Relaxed structures from a DFT study of these cases:
- dicarbonyl(methylcyclopentadienyl)(nitrosyl)molybdenum adsorbed on a full inhibitor layer of (dimethylamino)trimethylsilane (bound by SiMe3(NMe2) + H* → SiC3H9* + C2H7N; 2.8 per nm²) on amorphous SiO2 with 4.1 OH per nm²
- the reaction Mo(MeCp)(CO)2(NO) → Mo(MeCp)(CO)(NO)* + CO (Mo(MeCp)(CO)2(NO) = dicarbonyl(methylcyclopentadienyl)(nitrosyl)molybdenum) at a full inhibitor layer of (dimethylamino)trimethylsilane (bound by SiMe3(NMe2) + H* → SiC3H9* + C2H7N; 2.8 per nm²) on amorphous SiO2 with 4.1 OH per nm²
- the reaction O-H* + Mo(MeCp)(CO)2(NO) → O-Mo(CO)2(NO)* + MeCpH (Mo(MeCp)(CO)2(NO) = dicarbonyl(methylcyclopentadienyl)(nitrosyl)molybdenum) at a full inhibitor layer of (dimethylamino)trimethylsilane (bound by SiMe3(NMe2) + H* → SiC3H9* + C2H7N; 2.8 per nm²) on amorphous SiO2 with 4.1 OH per nm²
- the reaction O-[C3H9Si]* + Mo(MeCp)(CO)2(NO) → O-Mo(CO)2(NO)* + [C3H9Si]MeCp (Mo(MeCp)(CO)2(NO) = dicarbonyl(methylcyclopentadienyl)(nitrosyl)molybdenum) at a full inhibitor layer of (dimethylamino)trimethylsilane (bound by SiMe3(NMe2) + H* → SiC3H9* + C2H7N; 2.8 per nm²) on amorphous SiO2 with 4.1 OH per nm²
- dicarbonyl(methylcyclopentadienyl)(nitrosyl)molybdenum adsorbed on a full inhibitor layer of (dimethylamino)trimethylsilane (bound by SiMe3(NMe2) + H* → SiC3H9* + C2H7N; 2.8 per nm²), less one molecule per cell, on amorphous SiO2 with 4.1 OH per nm²
- the reaction O-H* + Mo(MeCp)(CO)2(NO) → O-Mo(CO)2(NO)* + MeCpH (Mo(MeCp)(CO)2(NO) = dicarbonyl(methylcyclopentadienyl)(nitrosyl)molybdenum) at a full inhibitor layer of (dimethylamino)trimethylsilane (bound by SiMe3(NMe2) + H* → SiC3H9* + C2H7N; 2.8 per nm²), less one molecule per cell, on amorphous SiO2 with 4.1 OH per nm²
- the reaction Mo(MeCp)(CO)2(NO) → Mo(MeCp)(CO)(NO)* + CO (Mo(MeCp)(CO)2(NO) = dicarbonyl(methylcyclopentadienyl)(nitrosyl)molybdenum) at a full inhibitor layer of (dimethylamino)trimethylsilane (bound by SiMe3(NMe2) + H* → SiC3H9* + C2H7N; 2.8 per nm²), less one molecule per cell, on amorphous SiO2 with 4.1 OH per nm²
- the reaction O-[C3H9Si]* + Mo(MeCp)(CO)2(NO) → O-Mo(CO)2(NO)* + [C3H9Si]MeCp (Mo(MeCp)(CO)2(NO) = dicarbonyl(methylcyclopentadienyl)(nitrosyl)molybdenum) at a full inhibitor layer of (dimethylamino)trimethylsilane (bound by SiMe3(NMe2) + H* → SiC3H9* + C2H7N; 2.8 per nm²), less one molecule per cell, on amorphous SiO2 with 4.1 OH per nm²

They can include metastable forms and reference structures, such as a clean host or a free molecule. Learned potentials proposed many of the starting structures, and made any amorphous part.

A slab (C14H43MoNO63Si33), relaxed in r2SCAN+rVV10 with the first 34 atoms held:
155
Lattice="12.0481 0 0 -0.1842 12.0409 0 0 0 30" pbc="T T F"
H 6.495 8.504 6
H 1.397 2.37 6.221
H 5.891 4.253 6.189
H 11.44 11.547 6.235
O 0.269 11.591 6.618
O 0.771 2.226 6.933
O 8.161 3.645 7.092
H 10.633 4.226 7.212
Si 6.606 3.958 7.436
Si 6.571 8.685 7.449
Si 0.771 0.764 7.654
O 7.192 10.182 7.744
H 2.94 4.14 7.884
Si 9.444 3.98 8.027
O 5.941 2.668 8.148
O 7.549 7.546 8.092
O 5.076 8.57 8.086
O 2.237 0.405 8.21
O 6.488 5.182 8.481
O 9.145 0.083 8.704
O 11.695 0.874 8.784
O 9.067 5.368 8.81
O 3.884 10.753 8.875
O 9.703 2.679 8.951
Si 7.654 6.183 8.968
Si 7.948 10.878 9.001
Si 3.326 0.06 9.346
Si 10.2 1.178 9.301
Si 4.285 9.267 9.312
O 8.806 9.659 9.647
O 2.968 8.441 9.835
O 6.863 11.426 10.101
O 5.329 9.28 10.562
O 2.308 11.819 10.685
Si 3.017 4.294 9.327
O 3.056 5.891 9.442
O 4.476 1.156 9.663
Si 5.363 2.51 9.658
O 4.375 3.729 9.998
O 1.792 3.606 10.142
O 7.334 6.432 10.531
Si 2.872 7.013 10.557
O 6.561 2.628 10.751
O 10.337 1.101 10.913
O 1.42 6.757 11.235
Si 9.208 9.49 11.207
O 10.666 10.105 11.443
O 11.78 3.223 11.627
O 4.146 7.026 11.576
Si 1.348 3.311 11.677
O 9.056 7.966 11.684
Si 7.102 11.47 11.719
O 9.064 3.168 11.775
Si 4.995 8.386 11.914
Si 10.469 2.344 11.963
Si 7.614 2.458 11.965
Si 7.73 7.064 11.96
Si 2.004 0.307 12.125
O 7.895 0.87 12.095
O 8.171 10.344 12.097
O 2.056 1.938 12.21
O 0.284 11.942 12.355
O 6.441 7.949 12.498
O 1.793 4.576 12.621
Si 1.198 6.098 12.704
Si 11.366 10.719 12.761
O 5.883 11.226 12.764
O 4.016 9.23 12.885
O 8.085 5.984 13.094
O 2.727 11.593 13.236
O 11.742 6.007 13.299
O 0.244 9.489 13.255
O 7.054 2.892 13.428
O 10.658 1.853 13.489
O 1.882 7.23 13.666
O 10.271 11.32 13.816
Si 3.336 10.258 13.938
H 4.683 4.194 14.254
Si 1.058 8.525 14.261
H 3.992 2.566 14.394
H 7.55 8.52 14.378
Si 5.89 11.324 14.408
Si 10.14 0.727 14.538
Si 8.363 6.394 14.672
O 8.289 8.021 14.74
O 6.052 0.852 14.786
Si 7.203 1.979 14.763
O 2.231 9.483 14.836
O 8.61 1.205 14.883
C 4.168 3.501 14.926
Si 11.46 6.342 14.887
H 1.601 1.034 15.033
O 4.485 10.742 14.953
O 9.907 6.099 15.118
O 7.094 10.52 15.097
H 3.192 3.933 15.163
O -0.098 7.89 15.205
O 7.401 5.589 15.634
H 1.059 2.549 15.762
O 0.346 5.446 15.851
O 10.833 0.688 15.969
C 1.413 1.54 15.985
H 9.797 9.869 15.982
O 6.797 2.924 16.051
H 3.015 6.878 16.26
H 0.117 10.223 16.261
H 2.367 1.606 16.503
Si 5.166 3.283 16.467
H 5.192 5.773 16.649
H 6.484 7.848 16.68
Si 7.446 10.133 16.708
O 10.669 3.502 16.8
Si 0.133 0.568 16.918
C 9.239 9.685 16.899
C 9.608 3.902 16.998
H 1.999 8.1 17.029
C 2.386 7.084 17.129
H 9.35 8.626 17.133
H 5.248 9.052 17.098
H 1.562 10.739 17.129
C 0.474 10.827 17.094
H 4.455 1.015 17.154
C 6.294 8.768 17.236
Mo 7.79 4.49 17.335
Si 1 5.851 17.334
H 7.944 0.444 17.429
H 2.331 3.775 17.409
C 5.181 4.942 17.352
C 4.618 1.97 17.657
H 9.688 10.269 17.705
C 7.114 11.654 17.727
H 6.077 11.979 17.661
H 4.224 4.941 17.882
H 3.031 7.077 18.012
H 11.224 7.417 17.964
H 0.066 10.381 18.003
C 1.645 4.28 18.086
H 3.691 2.258 18.156
H 5.876 5.178 18.179
H 0.833 3.585 18.295
H 6.448 8.551 18.298
H 5.375 1.826 18.43
C 11.737 6.573 18.432
N 8.331 5.752 18.488
C 11.741 1.148 18.632
H 11.349 2.16 18.688
H 10.989 5.827 18.703
H 7.324 11.443 18.78
C 7.806 3.191 18.852
H 10.976 0.475 19.033
H 2.166 4.483 19.025
H 0.561 1.075 19.293
O 8.607 6.59 19.259
H 0.134 6.938 19.362
O 7.842 2.465 19.745

A slab (C12H44O60Si33), relaxed in r2SCAN+rVV10 with the first 34 atoms held:
149
Lattice="12.0481 0 0 -0.1842 12.0409 0 0 0 27.5" pbc="T T F"
H 6.495 8.504 6
H 1.397 2.37 6.221
H 5.891 4.253 6.189
H 11.44 11.547 6.235
O 0.269 11.591 6.618
O 0.771 2.226 6.933
O 8.161 3.645 7.092
H 10.633 4.226 7.212
Si 6.606 3.958 7.436
Si 6.571 8.685 7.449
Si 0.771 0.764 7.654
O 7.192 10.182 7.743
H 2.94 4.14 7.884
Si 9.444 3.98 8.027
O 5.941 2.668 8.148
O 7.549 7.546 8.092
O 5.076 8.57 8.086
O 2.237 0.405 8.21
O 6.488 5.182 8.481
O 9.145 0.083 8.704
O 11.695 0.874 8.784
O 9.067 5.368 8.81
O 3.884 10.753 8.875
O 9.703 2.679 8.951
Si 7.654 6.183 8.968
Si 7.948 10.878 9
Si 3.326 0.06 9.347
Si 10.2 1.178 9.301
Si 4.285 9.267 9.312
O 8.806 9.659 9.647
O 2.968 8.441 9.835
O 6.863 11.426 10.101
O 5.329 9.28 10.562
O 2.308 11.819 10.685
Si 3.012 4.3 9.331
O 2.999 5.894 9.476
O 4.469 1.167 9.664
Si 5.359 2.519 9.657
O 4.382 3.751 9.99
O 1.807 3.585 10.149
O 7.301 6.476 10.508
Si 2.839 7.026 10.588
O 6.56 2.646 10.748
O 10.33 1.087 10.906
Si 9.203 9.497 11.221
O 1.397 6.776 11.303
O 10.674 10.049 11.53
O 11.756 3.245 11.561
O 4.128 7.037 11.589
Si 1.327 3.305 11.672
O 9.024 7.978 11.717
Si 7.102 11.489 11.716
O 9.061 3.177 11.819
Si 10.475 2.338 11.925
Si 7.682 7.098 11.941
Si 4.984 8.396 11.917
Si 7.591 2.459 11.978
Si 2.001 0.287 12.134
O 7.915 0.885 12.061
O 8.178 10.372 12.097
O 2.004 1.923 12.221
O 0.295 11.879 12.359
O 6.418 7.956 12.519
O 1.733 4.563 12.643
Si 1.179 6.098 12.774
Si 11.387 10.677 12.84
O 5.877 11.282 12.751
O 4.016 9.26 12.869
O 8.017 5.931 12.983
O 2.716 11.587 13.262
O 10.708 1.869 13.441
O 7.022 2.89 13.43
O 11.744 6.034 13.445
O 0.252 9.453 13.385
H 9.364 3.879 13.739
O 1.923 7.196 13.722
O 10.332 11.343 13.898
Si 3.378 10.27 13.957
Si 1.141 8.498 14.352
Si 5.921 11.384 14.399
Si 10.181 0.789 14.532
Si 8.558 5.755 14.5
O 9.215 4.274 14.606
H 5.062 4.502 14.65
O 6.074 0.898 14.808
O 8.635 1.187 14.813
Si 7.241 2.02 14.815
H 1.615 2.072 14.934
O 9.711 6.841 14.877
O 2.34 9.433 14.879
Si 11.294 6.506 14.963
O 7.149 10.587 15.044
O 4.531 10.77 14.95
H 6.509 5.676 15.356
O 0.073 7.86 15.386
H 1.1 11.323 15.439
H 3.634 4.073 15.546
O 7.379 6.027 15.569
C 4.628 4.513 15.656
H 0.697 3.323 15.776
O 10.922 0.945 15.936
C 1.285 2.415 15.92
H 4.473 5.554 15.957
H 9.603 8.991 16.02
O 6.992 2.941 16.101
O 11.616 5.398 16.072
H 2.181 2.671 16.486
H 9.97 10.663 16.46
C 1.004 11.491 16.511
H 6.623 7.942 16.594
Si 7.547 10.232 16.631
Si 0.316 1.059 16.744
C 9.345 9.803 16.7
H 4.338 1.427 16.885
Si 5.661 3.543 16.902
H 0.453 10.644 16.929
H 2.014 11.482 16.927
H 5.408 9.115 17.138
H 10.074 3.025 17.184
C 6.463 8.834 17.2
H 8.928 4.336 17.334
H 8.034 0.539 17.431
C 4.65 2.16 17.632
H 6.178 12.034 17.632
Si 11.182 5.211 17.673
H 9.599 9.486 17.715
C 7.222 11.726 17.698
C 9.847 3.925 17.756
H 9.565 7.077 17.805
H 6.823 5.479 17.947
H 3.754 2.577 18.102
H 1.194 3.912 18.208
H 11.193 7.644 18.199
H 6.683 8.576 18.24
C 6.245 4.623 18.295
C 10.492 6.815 18.32
H 5.212 1.642 18.412
H 1.393 5.636 18.53
C 12.014 1.292 18.555
C 0.695 4.797 18.602
H 7.425 11.476 18.744
H 11.523 2.228 18.809
H 9.632 3.636 18.789
H 5.378 4.999 18.846
H 11.376 0.472 18.897
H 6.86 4.052 18.995
H 0.901 1.236 19.119
H 10.262 6.72 19.385
H 0.489 4.625 19.661

A slab (C20H51MoNO63Si33), relaxed in r2SCAN+rVV10 with the first 34 atoms held:
169
Lattice="12.0481 0 0 -0.1842 12.0409 0 0 0 30" pbc="T T F"
H 6.495 8.504 6
H 1.397 2.37 6.221
H 5.891 4.253 6.189
H 11.44 11.547 6.235
O 0.269 11.591 6.618
O 0.771 2.226 6.933
O 8.161 3.645 7.092
H 10.633 4.226 7.212
Si 6.606 3.958 7.436
Si 6.571 8.685 7.449
Si 0.771 0.764 7.654
O 7.192 10.182 7.744
H 2.94 4.14 7.884
Si 9.444 3.98 8.027
O 5.941 2.668 8.148
O 7.549 7.546 8.092
O 5.076 8.57 8.086
O 2.237 0.405 8.21
O 6.488 5.182 8.481
O 9.145 0.083 8.704
O 11.695 0.874 8.784
O 9.067 5.368 8.81
O 3.884 10.753 8.875
O 9.703 2.679 8.951
Si 7.654 6.183 8.968
Si 7.948 10.878 9.001
Si 3.326 0.06 9.346
Si 10.2 1.178 9.301
Si 4.285 9.267 9.312
O 8.806 9.659 9.647
O 2.968 8.441 9.835
O 6.863 11.426 10.101
O 5.329 9.28 10.562
O 2.308 11.819 10.685
Si 3.017 4.309 9.331
O 2.988 5.9 9.499
O 4.465 1.17 9.666
Si 5.359 2.521 9.657
O 4.388 3.758 9.985
O 1.815 3.585 10.145
O 7.293 6.477 10.505
Si 2.833 7.035 10.609
O 6.562 2.647 10.744
O 10.332 1.095 10.905
Si 9.229 9.476 11.209
O 1.395 6.785 11.343
O 11.762 3.274 11.535
O 10.718 9.991 11.507
O 4.121 7.054 11.61
Si 1.333 3.321 11.668
O 9.024 7.962 11.71
Si 7.132 11.474 11.718
O 9.064 3.186 11.797
Si 10.485 2.362 11.903
Si 7.66 7.11 11.937
Si 4.972 8.418 11.931
Si 7.596 2.46 11.97
Si 1.988 0.307 12.12
O 7.91 0.884 12.057
O 8.246 10.391 12.087
O 2.005 1.938 12.222
O 0.275 11.911 12.291
O 6.427 8.014 12.493
O 1.753 4.569 12.647
Si 1.194 6.097 12.817
Si 11.403 10.694 12.792
O 5.95 11.194 12.787
O 3.959 9.276 12.863
O 7.929 5.947 12.999
O 2.665 11.595 13.274
O 10.743 1.903 13.415
O 7.052 2.888 13.427
O 0.332 9.526 13.366
O 11.789 5.974 13.544
H 9.353 3.922 13.674
O 1.927 7.231 13.745
O 10.334 11.363 13.827
Si 3.372 10.304 13.954
Si 1.126 8.522 14.35
Si 5.983 11.335 14.436
Si 10.233 0.806 14.491
Si 8.521 5.753 14.493
O 9.266 4.311 14.552
O 6.147 0.859 14.783
O 8.696 1.204 14.812
Si 7.277 2.012 14.805
O 9.665 6.893 14.77
H 4.159 3.533 14.85
H 5.057 5.049 14.936
O 4.534 10.808 14.917
Si 11.222 6.536 14.992
O 2.322 9.473 14.958
H 1.578 2.472 15.109
O 5.497 7.653 15.166
O 7.155 10.535 15.174
O 0.007 7.91 15.336
C 4.53 4.305 15.533
H 6.699 6.514 15.539
O 7.405 5.845 15.641
H 1.752 11.796 15.638
H 9.785 9.151 15.657
O 11.053 0.917 15.851
H 0.473 3.56 15.945
N 4.615 8.013 15.9
H 3.652 4.786 15.972
C 1.162 2.727 16.089
O 6.983 2.914 16.084
O 11.43 5.552 16.244
H 10.337 10.718 16.259
C 9.671 9.883 16.455
C 1.327 11.834 16.64
H 1.995 3.065 16.709
Si 7.881 10.332 16.674
Si 0.337 1.213 16.784
H 4.356 1.354 16.84
Si 5.611 3.502 16.827
H 1.552 5.991 16.849
H 9.975 2.951 16.91
Mo 3.27 8.513 16.941
H 0.849 10.874 16.854
H 8.675 4.108 17.042
H 7.35 7.956 17.074
H 8.557 0.642 17.346
H 2.155 11.965 17.34
H 9.998 9.407 17.385
C 9.586 3.764 17.523
C 4.66 2.093 17.584
C 1.934 6.713 17.55
H 9.186 7.049 17.636
C 7.158 8.892 17.601
C 4.07 10.153 17.625
H 6.867 0.23 17.666
Si 10.772 5.163 17.739
H 0.289 8.21 17.695
C 7.704 11.89 17.682
H 6.092 8.952 17.797
H 6.461 5.598 17.944
C 1.248 7.858 18.043
H 3.759 2.481 18.069
H 3.952 5.914 18.081
C 6.159 4.593 18.24
C 3.19 6.663 18.223
O 4.557 11.008 18.239
H 5.235 1.576 18.354
C 9.841 6.631 18.401
H 9.308 3.355 18.499
H 0.825 4.045 18.545
C 11.829 1.267 18.559
H 7.678 8.837 18.563
H 7.014 4.12 18.728
H 7.948 11.665 18.725
H 11.423 0.284 18.816
H 11.062 2.008 18.769
H 10.491 7.423 18.775
C 0.055 4.695 18.961
H 5.367 4.657 18.991
C 2.057 8.498 19
C 3.295 7.772 19.119
H 0.631 1.456 19.219
H 9.201 6.308 19.228
H 0.544 5.573 19.383
H 1.812 9.405 19.534
H 11.625 4.153 19.782
H 5.298 7.508 19.816
C 4.376 8.005 20.121
H 4.589 9.067 20.245
C 3.009 4.385 20.595
H 4.084 7.605 21.096
O 2.739 5.058 21.457

A slab (C19H51MoNO62Si33), relaxed in r2SCAN+rVV10 with the first 34 atoms held:
167
Lattice="12.0481 0 0 -0.1842 12.0409 0 0 0 30" pbc="T T F"
H 6.495 8.504 6
H 1.397 2.37 6.221
H 5.891 4.253 6.189
H 11.44 11.547 6.235
O 0.269 11.591 6.618
O 0.771 2.226 6.933
O 8.161 3.645 7.092
H 10.633 4.226 7.212
Si 6.606 3.958 7.436
Si 6.571 8.685 7.449
Si 0.771 0.764 7.654
O 7.192 10.182 7.744
H 2.94 4.14 7.884
Si 9.444 3.98 8.027
O 5.941 2.668 8.148
O 7.549 7.546 8.092
O 5.076 8.57 8.086
O 2.237 0.405 8.21
O 6.488 5.182 8.481
O 9.145 0.083 8.704
O 11.695 0.874 8.784
O 9.067 5.368 8.81
O 3.884 10.753 8.875
O 9.703 2.679 8.951
Si 7.654 6.183 8.968
Si 7.948 10.878 9.001
Si 3.326 0.06 9.346
Si 10.2 1.178 9.301
Si 4.285 9.267 9.312
O 8.806 9.659 9.647
O 2.968 8.441 9.835
O 6.863 11.426 10.101
O 5.329 9.28 10.562
O 2.308 11.819 10.685
Si 3.017 4.309 9.331
O 2.986 5.9 9.499
O 4.465 1.171 9.666
Si 5.359 2.522 9.657
O 4.387 3.759 9.985
O 1.815 3.585 10.144
O 7.294 6.476 10.506
Si 2.832 7.035 10.61
O 6.561 2.647 10.744
O 10.332 1.095 10.905
Si 9.229 9.477 11.209
O 1.394 6.786 11.344
O 11.762 3.275 11.535
O 10.718 9.992 11.507
O 4.121 7.053 11.609
Si 1.332 3.322 11.668
O 9.024 7.963 11.711
Si 7.132 11.474 11.718
O 9.063 3.186 11.797
Si 10.484 2.363 11.903
Si 7.661 7.109 11.938
Si 4.972 8.417 11.93
Si 7.595 2.461 11.971
Si 1.989 0.307 12.12
O 7.909 0.885 12.057
O 8.246 10.392 12.086
O 2.005 1.939 12.221
O 0.276 11.912 12.294
O 6.427 8.013 12.493
O 1.753 4.57 12.646
Si 1.194 6.098 12.818
Si 11.402 10.695 12.792
O 5.95 11.195 12.787
O 3.961 9.276 12.863
O 7.931 5.949 13.003
O 2.669 11.597 13.272
O 10.742 1.904 13.415
O 7.051 2.889 13.428
O 0.33 9.526 13.367
O 11.79 5.974 13.547
H 9.353 3.923 13.677
O 1.928 7.232 13.745
O 10.332 11.364 13.825
Si 3.375 10.304 13.954
Si 1.127 8.523 14.35
Si 5.984 11.337 14.435
Si 10.23 0.806 14.49
Si 8.521 5.754 14.497
O 9.266 4.311 14.555
O 6.144 0.861 14.783
O 8.693 1.206 14.811
Si 7.275 2.013 14.805
O 9.666 6.893 14.776
H 4.14 3.537 14.857
H 5.072 5.034 14.918
O 4.537 10.807 14.917
Si 11.224 6.536 14.996
O 2.323 9.475 14.956
H 1.563 2.477 15.077
O 5.5 7.656 15.182
O 7.161 10.54 15.17
O 0.009 7.911 15.337
C 4.532 4.309 15.527
H 6.7 6.514 15.546
O 7.405 5.843 15.644
H 9.789 9.156 15.642
H 1.745 11.802 15.605
O 11.048 0.917 15.852
H 0.456 3.561 15.917
N 4.615 8.016 15.913
H 3.668 4.818 15.965
C 1.152 2.734 16.06
O 6.98 2.914 16.086
O 11.433 5.553 16.248
H 10.35 10.712 16.264
C 9.678 9.879 16.448
C 1.331 11.841 16.611
H 1.987 3.083 16.67
Si 7.89 10.338 16.668
Si 0.342 1.219 16.768
H 4.352 1.354 16.833
Si 5.607 3.504 16.824
H 0.855 10.881 16.831
H 9.979 2.95 16.919
H 1.536 6.014 16.858
Mo 3.266 8.523 16.947
H 8.685 4.113 17.051
H 7.357 7.965 17.074
H 8.599 0.639 17.344
H 2.167 11.97 17.301
H 9.998 9.39 17.373
C 9.595 3.765 17.532
H 6.897 0.261 17.645
C 4.648 2.095 17.578
C 1.92 6.735 17.56
C 7.161 8.902 17.596
C 4.066 10.158 17.641
Si 10.787 5.16 17.748
H 9.193 7.042 17.663
H 0.285 8.244 17.693
C 7.726 11.9 17.674
H 6.094 8.963 17.783
H 6.451 5.599 17.943
H 3.739 2.483 18.049
C 1.24 7.886 18.046
H 3.929 5.921 18.1
C 6.15 4.595 18.24
C 3.173 6.677 18.236
O 4.548 11.01 18.265
H 5.215 1.58 18.355
C 9.858 6.625 18.42
H 9.315 3.358 18.508
H 0.839 4.027 18.534
C 11.859 1.271 18.55
H 7.674 8.85 18.562
H 7.006 4.122 18.728
H 7.954 11.672 18.72
H 11.446 0.291 18.808
H 11.107 2.021 18.779
H 10.509 7.419 18.789
C 0.078 4.682 18.958
H 5.36 4.663 18.993
C 2.052 8.524 19.002
C 3.286 7.79 19.125
H 0.676 1.444 19.196
H 9.229 6.299 19.254
H 0.578 5.55 19.386
H 1.813 9.434 19.532
H 11.647 4.137 19.777
H 5.296 7.547 19.806
C 4.367 8.019 20.127
H 4.561 9.083 20.272
H 4.089 7.593 21.095

A slab (C17H43MoNO63Si32), relaxed in r2SCAN+rVV10 with the first 34 atoms held:
157
Lattice="12.0481 0 0 -0.1842 12.0409 0 0 0 30" pbc="T T F"
H 6.495 8.504 6
H 1.397 2.37 6.221
H 5.891 4.253 6.189
H 11.44 11.547 6.236
O 0.269 11.591 6.618
O 0.771 2.226 6.933
O 8.161 3.645 7.092
H 10.633 4.226 7.212
Si 6.606 3.958 7.436
Si 6.571 8.685 7.449
Si 0.771 0.764 7.654
O 7.192 10.182 7.744
H 2.94 4.14 7.884
Si 9.444 3.98 8.027
O 5.941 2.668 8.148
O 7.549 7.546 8.092
O 5.076 8.57 8.086
O 2.237 0.405 8.21
O 6.488 5.182 8.481
O 9.145 0.083 8.704
O 11.695 0.874 8.784
O 9.067 5.368 8.81
O 3.884 10.753 8.875
O 9.703 2.679 8.951
Si 7.654 6.183 8.968
Si 7.948 10.878 9.001
Si 3.326 0.06 9.346
Si 10.2 1.178 9.301
Si 4.285 9.267 9.312
O 8.806 9.659 9.647
O 2.968 8.441 9.835
O 6.863 11.426 10.101
O 5.329 9.28 10.562
O 2.308 11.819 10.685
Si 3.018 4.3 9.326
O 3.06 5.897 9.439
O 4.473 1.159 9.661
Si 5.359 2.512 9.657
O 4.375 3.736 9.993
O 1.799 3.621 10.151
O 7.286 6.455 10.513
Si 2.871 7.014 10.557
O 6.543 2.633 10.762
O 10.332 1.097 10.907
O 1.42 6.766 11.233
Si 9.208 9.475 11.212
O 11.734 3.269 11.547
O 10.687 10.015 11.499
O 4.143 7.034 11.579
Si 1.301 3.322 11.667
O 9.006 7.957 11.704
Si 7.11 11.472 11.721
O 9.036 3.182 11.753
Si 10.447 2.371 11.917
Si 7.668 7.075 11.943
Si 4.972 8.404 11.918
Si 7.596 2.457 11.974
Si 1.993 0.293 12.13
O 7.898 0.874 12.075
O 8.197 10.361 12.092
O 1.969 1.928 12.204
O 0.306 11.835 12.365
O 6.409 7.963 12.532
O 1.7 4.581 12.643
Si 1.175 6.131 12.708
Si 11.375 10.645 12.821
O 5.913 11.212 12.786
O 3.984 9.25 12.874
O 7.973 5.941 13.04
O 11.704 6.171 13.266
O 2.732 11.614 13.258
O 10.694 1.878 13.424
O 7.059 2.864 13.448
O 0.183 9.401 13.407
O 1.938 7.215 13.666
O 10.298 11.319 13.845
Si 3.348 10.278 13.956
Si 1.124 8.473 14.342
Si 5.929 11.313 14.433
Si 10.211 0.764 14.494
Si 8.339 6.136 14.617
H 4.221 3.499 14.732
O 9.696 7.024 14.702
O 6.088 0.838 14.82
O 8.666 1.148 14.829
Si 7.257 1.945 14.788
H 5.198 4.973 14.794
Si 11.225 6.53 14.802
H 6.62 7.52 14.831
O 2.264 9.487 14.881
O 4.516 10.725 14.957
H 1.947 1.77 15.08
O 7.122 10.515 15.145
H 0.868 3.165 15.268
C 4.612 4.275 15.396
O 8.732 4.758 15.355
O 7.102 6.874 15.359
O 0.121 7.738 15.385
H 8.062 4.144 15.724
C 1.401 2.378 15.806
H 3.758 4.826 15.799
O 11.405 5.238 15.756
O 11.032 0.862 15.853
H 10.567 4.758 15.868
O 7.034 2.907 16.073
H 9.992 10.244 16.326
H 2.144 2.865 16.443
H 9.329 8.607 16.35
H 1.262 11.245 16.668
Si 0.229 1.355 16.825
Si 5.632 3.558 16.776
H 1.478 5.638 16.839
C 9.269 9.588 16.816
Si 7.562 10.298 16.758
H 4.423 1.394 17
H 6.235 8.213 17.121
H 2.141 8.238 17.22
H 8.54 0.554 17.345
H 6.783 5.638 17.491
H 5.297 9.665 17.512
C 0.871 11.863 17.481
H 6.789 0.417 17.551
C 6.287 9.206 17.568
C 4.711 2.209 17.668
C 1.867 6.075 17.747
C 7.552 11.929 17.663
H 11.161 3.319 17.862
H 9.574 9.483 17.862
C 6.222 4.838 17.977
O 9.71 6.362 18.018
C 2.188 7.447 17.952
H 1.896 0.083 18.131
H 3.799 2.628 18.102
H 0.173 11.257 18.063
C 11.53 2.351 18.209
H 5.301 1.797 18.489
H 5.363 5.296 18.477
N 10.748 6.584 18.515
H 6.541 9.078 18.624
H 10.694 1.811 18.663
H 6.857 4.392 18.747
H 7.689 11.728 18.73
H 0.21 2.542 19.001
C 2.091 5.385 18.967
H 1.945 4.33 19.142
Mo 0.305 6.895 19.303
C 2.621 7.61 19.302
H 2.635 9.748 19.455
H 4.188 8.975 19.766
C 2.55 6.341 19.925
C 11.76 8.689 19.864
C 3.11 8.881 19.915
O 11.443 9.754 20.172
H 2.801 6.134 20.955
C 11.669 6.16 20.998
H 2.916 8.911 20.987
O 11.301 5.7 21.987
